| compound | space group | method | remark | highest zone-center phonon [cm⁻¹] |
|---|---|---|---|---|
| CoGe4Ni2Pd | Pm, No. 6 | SevenNet-0 (machine-learned potential) | without LO-TO splitting | 258 |